Crystal & Space group & System & Functional & Result & experiment \\
\hline
CsNaMg$_2$As$_2$ & P4mm, #99 & - & PBEsol & lowest zone-center optical phonon frequency (negative if imaginary) 60.44 cm-1 & - \\
Ni$_3$Sb & Pm$\bar{3}$m, #221 & - & SevenNet-0 (machine-learned potential) & lowest zone-center optical phonon frequency (negative if imaginary) 106.8 cm-1 & - \\
PtZnC$_4$N$_4$ & P4$_2$/mcm, #132 & - & r2SCAN+D3(BJ) & lowest zone-center optical phonon frequency (negative if imaginary) 35.18 cm-1; average ε$_∞$ 2.708; polarization-averaged long-wavelength refractive index 1.646; Δn (n$_e$ − n$_o$) 0.149 & - \\
SnGe$_3$S$_2$Se$_2$ & R3m, #160 & at 3 GPa & r²SCAN & lowest zone-center optical phonon frequency (negative if imaginary) 53.36 cm-1 & - \\
Co2Sn3Pb & Fmm2 & at 2 GPa & PET-OMat-S (machine-learned potential) & lowest zone-center optical phonon frequency (negative if imaginary) 91.15 cm-1 & - \\
Al$_3$GaN$_2$As$_2$ & Cmm2, #35 & - & PET-OMat-S (machine-learned potential) & lowest zone-center optical phonon frequency (negative if imaginary) 98.10 cm-1 & - \\
B$_5$N$_2$P$_2$As & I$\bar{4}$m2, #119 & at 7.5 GPa & r²SCAN & lowest zone-center optical phonon frequency (negative if imaginary) 177.7 cm-1 & - \\
ZrVW & P4/nmm & - & MACE-MPA-0 (machine-learned potential) & lowest zone-center optical phonon frequency (negative if imaginary) 52.06 cm-1 & - \\
BaAuSn & P6$_3$/mmc, #194 & +1.5% biaxial strain in the (11-20) plane & HSE06 & lowest zone-center optical phonon frequency (negative if imaginary) 29.15 cm-1 & - \\
hexagonal Ga2S3 & P61 & -2% biaxial strain in the (0001) plane & r²SCAN & lowest zone-center optical phonon frequency (negative if imaginary) 44.76 cm-1; average ε$_∞$ 5.609; polarization-averaged long-wavelength refractive index 2.368; Δn (n$_e$ − n$_o$) 0.036 & unstrained Ga2S3 (β, monoclinic, Cc): size of the birefringence = 0.0239 (single crystal); unstrained Ga2S3 (γ, F-43m): electronic permittivity = 5.8 (298 K, infrared reflectivity) \\
Ca2SF2 & P-3m1 & - & r²SCAN & lowest zone-center optical phonon frequency (negative if imaginary) 159.3 cm-1; directionally averaged lattice thermal conductivity κ$_L$ at 300 K 7.582 W/m-K; κ$_L$ (⊥ c, 300 K) 6.995 W/m-K; c-axis κ$_{lat}$ at 300 K 8.755 W/m-K; direction-averaged lattice contribution to the thermal conductivity at 300 K with every element isotopically pure 7.669 W/m-K & - \\
ScNb$_2$Mn$_3$ & P4/mmm, #123 & at 8 GPa & MACE-MPA-0 (machine-learned potential) & lowest zone-center optical phonon frequency (negative if imaginary) 95.52 cm-1 & - \\